First-principles data

Compound & Space group & Case & Theory & Remark & Surface energy σ [J/m²] \\
\hline
Bi$_{3}$Sb & R3m & (11$\bar{2}$0) slab & r²SCAN+rVV10 & perhaps lowered by a distortion & 0.56 \\
ordered Hf$_{0.8}$Ti$_{0.2}$C & I4/m & (310) slab & r²SCAN & - & 1.83 \\
Al$_{4}$InAgTe$_{8}$ & C2 & (11$\bar{1}$) slab & r²SCAN & - & 0.39 \\
ZrFe6Ge6 & P6/mmm & (11-20) surface & r²SCAN & - & 1.57 \\
YPd5Al2 & I4/mmm & (001) surface & r²SCAN & - & 1.62 \\
NiFe$_{2}$ & Cmcm & (151) slab & r²SCAN & - & 2.43 \\
L12 Cu3Al & Pm-3m & (100) surface & r²SCAN & - & 1.77 \\
TbNiGa4 & Cmcm & (100) surface, no spin & r²SCAN & - & 1.21 \\